DFT-r2SCAN predicts that an O atom (bonded to 3 In; 3.48 Å from the defect) at interstitial H (charge -1; as a hydroxyl; nearest metals In at 2.6 Å, Ga at 2.6 Å, Ga at 3.1 Å, In at 3.3 Å and Ga at 3.4 Å) in amorphous InGaZnO$_4$ with a low mass density of 5.53 g cm⁻³ (remark: not checked against measurements; a learned potential made the glass; metals trap two of the electrons, and in HSE06 such forms are almost never as stable as charge +1; without the cell's charged background, about 0.2 eV higher per unit of positive charge; with the core hole its sign may differ) has an initial-state O 1s core-level binding energy shift relative to the O average in the defect-free film of -0.45 eV and an initial-state O 1s core-level binding energy shift relative to the same atom in the defect-free structure of 0.19 eV.

DFT-r2SCAN predicts that an O atom (bonded to 2 In and 1 Zn; 2.29 Å from the defect) at an O vacancy (charge +2; the missing O was bonded to 1 In, 1 Ga and 2 Zn; nearest metals Zn at 1.7 Å, Zn at 2.1 Å, Ga at 2.3 Å, In at 2.7 Å and Zn at 3.1 Å) in amorphous In-Ga-Zn oxide (In:Ga:Zn = 1:1:4) (remark: not checked against measurements; a learned potential made the glass; without the cell's charged background, about 0.2 eV higher per unit of positive charge; with the core hole its sign may differ) has an initial-state O 1s core-level binding energy shift relative to the O average in the defect-free film of -0.65 eV and an initial-state O 1s core-level binding energy shift relative to the same atom in the defect-free structure of -0.02 eV.

DFT-r2SCAN predicts that an O atom (bonded to 2 In, 1 Ga and 1 Zn; 3.94 Å from the defect) at an O vacancy holding one H (charge +1; as H on metal; the missing O was bonded to 3 In; nearest metals In at 2.1 Å, In at 2.1 Å, In at 2.1 Å, Ga at 3.5 Å and In at 3.8 Å) in a-In–Ga–Zn–O with cation ratio In:Ga:Zn = 3:1:1 (remark: not checked against measurements; a learned potential made the glass; without the cell's charged background, about 0.2 eV higher per unit of positive charge; with the core hole its sign may differ) has an initial-state O 1s core-level binding energy shift relative to the O average in the defect-free film of 0.42 eV and an initial-state O 1s core-level binding energy shift relative to the same atom in the defect-free structure of -0.04 eV.

DFT-r2SCAN gives an O atom (bonded to 2 In, 1 Ga and 1 Zn; 3.22 Å from the defect) at interstitial H (charge -1; as a hydroxyl; nearest metals Ga at 2.4 Å, In at 2.4 Å, Zn at 2.5 Å, Zn at 2.7 Å and In at 3.1 Å) in a-In–Ga–Zn–O with cation ratio In:Ga:Zn = 2:2:1 (remark: not checked against measurements; a learned potential made the glass; metals trap two of the electrons, and in HSE06 such forms are almost never as stable as charge +1; includes a lasting rearrangement of the glass; without the cell's charged background, about 0.2 eV higher per unit of positive charge; with the core hole its sign may differ) an initial-state O 1s core-level binding energy shift relative to the O average in the defect-free film of -0.18 eV and an initial-state O 1s core-level binding energy shift relative to the same atom in the defect-free structure of -0.05 eV.

DFT-r2SCAN predicts that an O atom (bonded to 2 In and 2 Zn; 3.12 Å from the defect) at an O vacancy (charge +2; the missing O was bonded to 2 In and 2 Zn; nearest metals Zn at 2.0 Å, In at 2.4 Å, In at 2.4 Å, Zn at 3.0 Å and Ga at 3.4 Å) in amorphous In-Ga-Zn oxide (In:Ga:Zn = 1:1:2) (remark: not checked against measurements; a learned potential made the glass; includes a lasting rearrangement of the glass; without the cell's charged background, about 0.2 eV higher per unit of positive charge; with the core hole its sign may differ) has an initial-state O 1s core-level binding energy shift relative to the O average in the defect-free film of 0.18 eV and an initial-state O 1s core-level binding energy shift relative to the same atom in the defect-free structure of 0.11 eV.

DFT-r2SCAN predicts that an O atom (bonded to 2 In and 1 Ga; 2.90 Å from the defect) at an O vacancy holding two H (charge 0; as two H on metals; the missing O was bonded to 4 In; nearest metals In at 1.9 Å, In at 2.2 Å, In at 2.4 Å, In at 2.4 Å and Ga at 3.4 Å) in a-In–Ga–Zn–O with cation ratio In:Ga:Zn = 3:1:2 (remark: not checked against measurements; a learned potential made the glass; with the core hole its sign may differ) has an initial-state O 1s core-level binding energy shift relative to the O average in the defect-free film of -0.29 eV and an initial-state O 1s core-level binding energy shift relative to the same atom in the defect-free structure of 0.07 eV.

DFT-r2SCAN gives an O atom (bonded to 1 In, 1 Ga and 1 Zn; 2.76 Å from the defect) at interstitial H (charge -1; as H on metal; nearest metals Ga at 1.8 Å, In at 2.0 Å, Zn at 2.5 Å, In at 3.1 Å and Ga at 3.2 Å) in a-In–Ga–Zn–O with cation ratio In:Ga:Zn = 2:1:1 (remark: not checked against measurements; a learned potential made the glass; usually not the lowest form at this charge; without the cell's charged background, about 0.2 eV higher per unit of positive charge; with the core hole its sign may differ) an initial-state O 1s core-level binding energy shift relative to the O average in the defect-free film of -0.30 eV and an initial-state O 1s core-level binding energy shift relative to the same atom in the defect-free structure of -0.13 eV.

DFT-r2SCAN gives an O atom (of a hydroxyl; neighbours Zn at 1.98 Å (which has 4 O), In at 2.17 Å (5 O), Zn at 2.33 Å (5 O); H at 0.996 Å; 1.0 Å from the defect) at interstitial H (charge +1; as a hydroxyl; nearest metals Zn at 2.5 Å, In at 2.6 Å, Zn at 2.6 Å, Zn at 2.6 Å and Zn at 2.6 Å) in amorphous In-Zn-O with In:Zn = 1:3 (remark: not checked against measurements; a learned potential made the glass; without the cell's charged background, about 0.2 eV higher per unit of positive charge; with the core hole its sign may differ) an initial-state O 1s core-level binding energy shift relative to the O average in the defect-free film of 1.10 eV and an initial-state O 1s core-level binding energy shift relative to the same atom in the defect-free structure of 1.13 eV.